* amorphous InGaZnO4 with 6.9 OH per nm², band of the bend of OH bonded to Ga and In (mixed with the bend of OH bonded to two Zn; the 3rd highest in wavenumber of 4 such; one mode per cell) at the reacting site before the step O-H* + O-WF5* → (O)2WF4* + HF (earlier: WF6 binds at O-H and loses F as HF), 1.2 nm² cell: DFT (PBEsol) (remark: not checked against measurements; one small patch, and a learned potential made the glass) integrated IR absorption intensity per cell, polarised along the surface normal 1.5 km/mol
* fully OH-capped 4H-SiC(0001) surface, one OH per topmost Si, ordered monolayer of the silanetriol C11H27NO3Si (O-H* + R-Si(OH)3 → O-Si(OH)2R* + H2O, R = 11-aminoundecyl), 4.07 molecules per nm², 1 per cell: BEEF-vdW on rev-vdW-DF2 geometries (remark: not checked against measurements; on the hexagonally stacked one of this polytype's two terraces; the silanes aren't cross-linked) energy change per molecule on reaction of the gas with the uncoated surface (negative if energy is released) -0.75 eV
* Zr on Ru's site in amorphous Ru72B28, mean over sites: DFT (r2SCAN) (remark: this method missed its lab check; a learned potential made the glass; some hops don't start from their lowest state; only 1 site gave a value; sites were chosen for an easy hop of the host's atom) relative activation energy for vacancy hopping vs Ru (barrier difference less binding) -1.73 eV
* post-reaction complex for the gas-phase ligand metathesis Al(CH3)2Cl + BBr3 → Al(CH3)BrCl + BBr2CH3, singlet: ωB97X-D3(BJ) B-C bond distance (bond that forms during the reaction) 1.57 Å, Mayer bond order of the new B–C bond made by the reaction 1.31
* amorphous oxide of Ga and Zn in the atomic ratio 1:5, O atom (bonded to 4 Zn; 3.20 Å from the defect) at interstitial H (charge -1; as a hydroxyl; nearest metals Zn at 2.5 Å, Zn at 2.5 Å, Zn at 2.8 Å, Zn at 2.9 Å and Ga at 3.0 Å): LAK on r2SCAN geometries (remark: such values missed their lab check; a learned potential made the glass; metals trap two of the electrons, and in HSE06 such forms are almost never as stable as charge +1; includes a lasting rearrangement of the glass) ¹⁷O C_Q -1.73 MHz
* Ru2Al3 (I4/mmm), Sc dissolved, rich limits set by the pure elements or spontaneous vacancies, ignoring other compounds: PBEsol on r2SCAN geometries (remark: the same calculation in r2SCAN missed its lab check; this route is in doubt) equilibrium activation energy Q for diffusion via Ru vacancies in the Ru-rich limit, measured from its lowest-energy site 7.41 eV, equilibrium activation energy for diffusion by the Al vacancy mechanism, relative to its most stable site (Ru-rich limit) 3.11 eV, equilibrium activation energy for diffusion by the Ru vacancy mechanism, relative to its most stable site (Al-rich limit) 3.47 eV, equilibrium activation energy Q for diffusion via Al vacancies in the Al-rich limit, measured from its lowest-energy site 4.76 eV
* Pca2₁ Hf0.5Zr0.5O2 with 3.12% Sr on cation sites, compensated by vacancies on 1.56% of O sites, clamped to the polar phase's (111) plane at +1% biaxial strain, in its own lowest orientation, one quasi-random Zr16Hf15SrO63 cell: r2SCAN+rVV10 mean Bader charge on Sr atoms 1.59 e, mean Bader charge on Hf atoms 2.73 e, mean Bader charge on Zr atoms 2.69 e, mean Bader charge on O atoms -1.36 e
* β-Si3N4(0001) covered with NH2 (6.0 nm⁻²) and NH (6.0 nm⁻²), band of the rock of NH2 bonded to Si (the lower in wavenumber of 2 such; one mode per cell) at the reacting site after the step Ru(chd)(CO)3 → Ru(chd)(CO)2* + CO (chd = 1,3-cyclohexadiene), 1.5 nm² cell: r2SCAN+rVV10 (remark: such values missed their lab check in r2SCAN+rVV10; the product may have lower forms) band position (harmonic approximation) 841 cm⁻¹, ν̃_harm with H replaced by ²H 680 cm⁻¹
* ordered Hf0.5Zr0.5O2 (Pc), Al_Hf-W_Hf pair, an ordered alloy, in its lowest form at each charge: hybrid DFT (HSE06) (remark: the supercell may bias an open shell's anisotropy; it may have changed its form; not checked against measurements) strain-induced shift in formation energy under +2% in-plane biaxial strain on (001), charge state q = 0 -31 meV
* WSi2 (I4/mmm), W_Si-V_Si pair: r2SCAN + transition-state theory with r2SCAN vibrations (remark: this method missed its lab check on diffusion in compounds; uses lower magnetic states in which it wasn't relaxed) log10 of the defect diffusivity in the basal plane in cm²/s at 300 °C -13.5
* uncovered (111) face of iridium, band of the symmetric Ga-C stretch of CH3 bonded to Ga (one mode per cell) at the reacting site after the step GaMe3 → GaMe2* + Me*, 1.0 nm² cell: rev-vdW-DF2 (remark: not checked against measurements; the product may have lower forms) integrated IR absorption intensity per cell, polarised along the surface normal 1.9 km/mol
* rutile GeO2, Sc_Ge, charge 0, spin 1/2, about Cs symmetry, nucleus: Sc with 6 O at 1.96 to 2.16 Å, part of the defect, 2.16 Å from the atom with the most spin: r2SCAN on HSE06 geometries (remark: transition-metal guests' couplings missed their lab check) scandium-45 isotropic hyperfine constant -10.1 MHz, anisotropic hyperfine constant b of ⁴⁵Sc (A∥ = a + 2b) 0.25 MHz
* layered hexagonal Al0.67Sc0.33N alloyed with Mg and Si (2.08% and 2.08% of the cation sublattice, respectively), flat layers imposed, stress-free, one quasi-random Al30Sc16SiMgN48 cell: r2SCAN+rVV10 average effective coordination number of Si 4.4, mean bond length of silicon atoms 1.861 Å, average effective coordination number of N 4.6, mean bond length of nitrogen atoms 2.012 Å
* reaction HfCp2Cl2* + H* → HfCpCl2* + CpH* on Hf/N-terminated HfN(100): rev-vdW-DF2 (remark: this method missed its lab check; a lower minimum lies just before the saddle; only an estimate, as no saddle converged) Ea relative to separately adsorbed reactants 0.89 eV
* C adatom with one dangling bond and three Si back-bonds, positioned over a second-layer C, near the 4H-SiC/nitrided SiO2 interface on the polar faces, 0.5 Å into the amorphous SiO2 from interface 1, the Si face, (0001), of 4H-SiC against nitrided SiO2, total charge 0, reaction: C-H → bare C + H in a nearby bond: DFT (r2SCAN) (remark: one path at one site in one model; the climb out of an intermediate well exceeds this barrier; more than one step, with one saddle converged; a lower spin state wasn't relaxed; the same calculation in HSE06 missed its lab check) energy of the transition state relative to the final state 0.22 eV
* M-phase (P21/c) Hf0.5Zr0.5O2 (-111) film with 6 layers of metal ions and vacuum on both sides, Hf and Zr in alternate planes, bare, doped with 1 Ba for Hf and 1 O vacancy per 44 Å² cell, dopants in the second cation layer: LDA on r2SCAN+rVV10 geometries (remark: the same calculation in r2SCAN+rVV10 missed its lab check) ΔE(Ba, middle → segregated site), negative if favorable -0.387 eV per Ba
* reaction NiCp(NO)* → Ni(Cp)* + NO* on Al-terminated NiAl(100): rev-vdW-DF2 (remark: this method missed its lab check; an adsorbate's ring lies on the surface, and has nearly left its metal; it probably has a faster way to split; no saddle, as the path falls straight to the products) activation energy along the proposed path, from the adsorbed reactant 0.01 eV
* layered hexagonal (held flat) AlN with Ca on 16.7% of the cation sites and Zr on 16.7% of the cation sites, clamped to the wurtzite phase's (0001) plane at +1% biaxial strain, one quasi-random Al32Ca8Zr8N48 cell: r2SCAN+rVV10 average effective coordination number of Al 3.5, mean bond length of aluminum atoms 1.880 Å, average effective coordination number of Ca 4.6, mean bond length of calcium atoms 2.224 Å, average effective coordination number of Zr 4.3, mean bond length of zirconium atoms 2.071 Å
* silicon nitride wet-etch step in which aqueous HF with acetic acid breaks the Si-N bond of the model cluster Si(NH2)2(OH)-NHSiH3, 3 further explicit waters, etchant at 1 mol/L, its parts already together, associative path: B3LYP-D4/C-PCM (remark: this method missed its lab check; probably overstates the barrier, as another protonated group would leave first; ωB97M-V's Si-N barriers are far below those from measured etch rates) Gibbs energy change at 25 °C on going from the structure at the foot of the ωB97M-V barrier to the one at its top 21.6 kJ/mol
* zinc-blende InP, N_P-P_In pair, charge +1, spin 1/2, about C3v symmetry, nucleus: P with 1 P at 2.26 Å and 3 In at 2.61 to 2.65 Å, 4.57 Å from the atom with the most spin, mean of 3 alike: DD-PBE0 on HSE06 geometries (remark: this charge is never the stable one; the isotropic part lacks core polarization) isotropic hfcc a(³¹P) 6.59 MHz, ³¹P dipolar HFC A_dip (A∥ = A_iso + 2A_dip) 5.16 MHz
* stack of two MoSSe monolayers with opposing dipoles (S-Mo-Se/Se-Mo-S) in the AbA BcB arrangement, under a vertical pressure of 2 GPa, sites lettered from the bottom, anions in capitals: DFT-LDA (remark: not checked against measurements) vertical separation between the closest atomic planes of neighboring layers 2.903 Å, out-of-plane potential difference (top minus bottom, in vacuum) -75.4 mV, interlayer C-mode frequency (rigid-layer approximation) 27.7 cm⁻¹, wavenumber of the rigid-layer breathing mode 44.2 cm⁻¹, ΔEVB at K (two highest valence bands) 96 meV, difference in mean electrostatic potential at the atomic sites (upper layer minus lower) -69.0 mV
* uncovered (111) face of rhodium, I atom (bonded to Ti, and to 2 Rh of the surface) of intact adsorbed TiI4, coverage 1.01 per nm²: r2SCAN ΔSCF on r2SCAN+rVV10 geometries (remark: its lab check passed, but had no case like this; partly dissociated, with a bond stretched by over 18%; at best metastable, as a reacted form is lower) I 3d5/2 BE (vs. EF, one-point calibration to experiment) 619.82 eV
* amorphous SiO2 with 1.4 free OH per nm², reaction Si(CF3COO)2* + CF3COOH(g) → Si(CF3COO)3* + H* (on O) at a top Si atom (originally bonded to 4 O), 1.45 nm² cell: HSE06-D3(BJ)//r2SCAN+rVV10 (remark: not checked against measurements; a state may be metastable; another Si also takes a fifth neighbour, which the equation doesn't show; one patch of a glass that a learned potential made; the site is in a strained three-membered ring; the surface is metastable, as it has a lower form) energy change on ligand uptake -0.25 eV
* a free-standing (100) film of 6 cation layers cut from polar orthorhombic (Pca21) HfO2, polar axis c, with 1 × (O replaced by 2 Cl) on each face per 25 Å² cell: r2SCAN+rVV10 (remark: not checked against measurements; the bare film is only metastable) reaction energy ΔEr of the pristine film with HCl, releasing H2O, per O replaced by 2 Cl (negative if favourable) -1.141 eV, change in ionization potential relative to the bare film (from the bulk VBM, averaged over both surfaces) 0.59 eV